Simulation summary

Task: estimate the PET-MAD-S 1.6+D3(BJ) (machine-learned potential) result for the (110) facet of orthorhombic TlKSe3 (space group No. 36) (thickness t = 12.0 Å).
Answer: surface energy γ 0.33 J/m²

Q: What does PBEsol give for the (100) facet of orthorhombic Sn2PtPd2 (space group No. 36) (thickness t = 4.3 Å)?
A: The WF is 4.56 eV.